Calculated properties

crystal & space group & case & functional & remark & M$_{tot}$ per cell [μ_B] & largest atomic spin magnetic moment [μ_B] \\
\hline
In8Te3Se4S & P3m1 & Br substituting for Se (site 3 of 4), 1 in 12 & SCAN+rVV10 & doubtful: the moment doesn't fit the electron count, so bands are partly filled on this k-mesh & 0.649 & 0.036 \\
CsBe$_2$I$_5$ & C2, #5 & neutral Cs vacancy, 32-atom supercell & DFT-r2SCAN & - & 1 & 0.082 \\